crystal, space group, system, method, remark, result, experimental value
β-cristobalite SiO2, I-42d, -1% biaxial strain in the (001) plane, rSCAN, -, hole effective mass (harmonic mean over directions) 3.747 m₀; E(ε) − E(0) 1.005 meV atom⁻¹; mean in-plane stress (negative in compression) -0.435 GPa, -
TiSiC2, #156, +2% axial strain along [0001] at fixed cross-section, PBEsol, -, hole effective mass (harmonic mean over directions) 0.382 m₀; E(ε) − E(0) 2.744 meV atom⁻¹; uniaxial stress (tension positive) 3.970 GPa, -
zinc-blende BP, F-43m, +2.25% shear strain between [110] and [001], PBE+D4, -, hole effective mass (harmonic mean over directions) 0.292 m₀; E(ε) − E(0) 3.524 meV atom⁻¹; shear stress σs 4.398 GPa, -
cubic InP, #216, -1.5% biaxial strain parallel to (001), LDA, -, hole effective mass (harmonic mean over directions) 0.093 m₀, unstrained InP (F-43m): hole mass = 0.64 m_e (weighted average)
ordered CdTe0.5S0.5, #8, -, PBEsol, -, hole effective mass (harmonic mean over directions) 0.197 m₀; Hill shear modulus 14.32 GPa; VRH Young's modulus 39.13 GPa; maximum zone-centre vibrational frequency of the computational cell 257.1 cm⁻¹; mixing enthalpy with respect to P63mc CdS and P63mc CdTe 38.86 meV atom⁻¹; ν (Hill average) 0.366, -
GaAl2N3 (gallium aluminum nitride), #156, -, LDA (VWN), doubtful, hole effective mass (harmonic mean over directions) 0.577 m₀, -
ordered Na1.25Li0.75Te, #215, -, PBEsol+D3(BJ), -, hole effective mass (harmonic mean over directions) 0.573 m₀; Hill shear modulus 11.79 GPa; VRH Young's modulus 30.57 GPa; maximum zone-centre vibrational frequency of the computational cell 305.4 cm⁻¹; mixing enthalpy with respect to Fm-3m Li2Te and Fm-3m Na2Te 37.92 meV atom⁻¹; ν (Hill average) 0.296, -
In2AlN3 (indium aluminum nitride), #156, same cell size and shape as Ga2AlN3, rSCAN, -, hole effective mass (harmonic mean over directions) 0.437 m₀, -
beta-SiC, -, +1% biaxial strain parallel to (110), revPBE+D3, -, hole effective mass (harmonic mean over directions) 0.504 m₀; E(ε) − E(0) 3.709 meV atom⁻¹; mean in-plane stress (negative in compression) 5.534 GPa, "unstrained SiC (3C, F-43m): hole mass = 0.45 m_e"
elpasolite AgCs2SbCl6, -, at 2 GPa, PBE, -, hole effective mass (harmonic mean over directions) 0.370 m₀, -
Sr2ZnN2 (strontium zinc nitride), #139, +0.75% biaxial strain parallel to (001), TASK, doubtful, hole effective mass (harmonic mean over directions) 0.931 m₀, -
NaCl-type CaS, -, -, WC, -, hole effective mass (harmonic mean over directions) 0.473 m₀, -